Computed values

Q: What does AM05 give for Cd3Se2S [Cmc21, No. 36] (remark: doubtful: it includes the strain energy of another functional's geometry)?
A: The ΔH_mix relative to CdS (P63mc) and CdSe (P63mc) is 2.230 meV atom⁻¹.

Q: What does PET-OMat-S+D3(BJ) (machine-learned potential) give for Cd3SeS2 [Cmc21]?
A: The ΔH_mix relative to CdS (P63mc) and CdSe (P63mc) is 1.379 meV atom⁻¹.